First-principles data

1. bare monoclinic-phase HfO₂ (001) substrate, surface Hf atom (bonded to 4 O and 2 H, and to Si of the adsorbate; 0.8 Å below the adsorbate-free surface's top heavy atom) beside intact adsorbed SiH4, surface coverage 0.95 nm⁻²: PBEsol ΔSCF on r2SCAN+rVV10 geometries (remark: its lab check passed, but had no case like this; the surface is metastable, as it has a lower form; at best metastable, as a reacted form is lower; a bond of the surface opens; less sure for a transition metal in a compound) ΔBE(Hf 4f7/2) vs. the substrate peak -0.08 eV